Simulation summary

rutile SnO2 (space group P42/mnm), Al on Sn's site, neutral, 1 unpaired electron by PBEsol => d_Al–O (6 nearest O) 1.96 Å